[a mean-field microkinetic model on optB88-vdW//rev-vdW-DF2 (worse than guessing on published processes)] thermal ALD of Ru on Ru(0001) using Ru(Me-amd)2(CO)₂ and NH₃, doses: 10 Pa for 2 s then 100 Pa for 10 s, with 5 s purges, Me-amd: N,N'-dimethylacetamidinate (remark: this model missed its lab check; the model has no sink for the precursor's carbon, so any that stays limits growth; no growth of Ru, with solid C favoured; that may be false, as this functional puts deposition too far uphill): net Ru GPC at 100 °C = 0.00 atoms/nm², net Ru GPC at 200 °C = 0.061 atoms/nm²